- coordination of the C6H5O7³⁻ ligand to [Fe(H2O)6]²⁺ that forms [Fe(C6H5O7)(H2O)3]⁻ and liberates 3 H2O under aqueous conditions, ligand, in any protonation state: citrate: LC-ωPBE-D3(BJ)/SMD//B3LYP-D4 with no outer waters (remark: the same calculation in ωB97M-V/SMD missed its lab check; the method's mean absolute error on like measurements is 8.8 log units) log10 of the binding constant at 25 °C 21.0
- non-polar Pbcn phase of Hf0.5Zr0.5O2 with 6.25% of the cations replaced by C, fully relaxed, single Hf15Zr15C2O64 SQS: r²SCAN+rVV10 (remark: not checked against measurements) energy relative to the polar Pca21 phase 140.8 meV per formula unit
- F-adsorbed diamond(100) (θ = 11.9 F/nm², clean starting surface: 2×1, symmetric dimers), removal of one surface atom as CF4(g), 1.01 nm² surface cell: r²SCAN+rVV10 (remark: not checked against measurements; an upper bound; r2SCAN+rVV10's magnetism here may be an artefact) removal energy (at the easiest site found, with any ligands taken from the surface) 7.47 eV
- pristine RuAl(110), C atom (bonded to H, 2 C and Zr; one of 5 alike) of intact adsorbed ZrCp(NMe2)3, θ = 1.00 nm⁻²: PBEsol ΔSCF on r²SCAN+rVV10 geometries (remark: not checked against measurements; the hole is probably overscreened in this small cell; a charge-transfer final state, so the main line may lie higher) core-level C 1s binding-energy shift (relative to C bonded to H, 2 C and Zr in gaseous ZrCp(NMe2)3, after adding the adsorbate-free surface's work function) -0.09 eV